1. SiGeS2 in C2: r²SCAN+D3(BJ) mixing enthalpy with respect to Imma SiS and Imma GeS 10.80 meV per atom